crystal, symmetry, system, functional, remark, substitutional energy [eV]
Pd₂Al, "Pnma, #62", "Au dopant on an Al site, substituted fraction x = 1/8", AM05, doubtful: it includes the strain energy of another functional's geometry, 2.34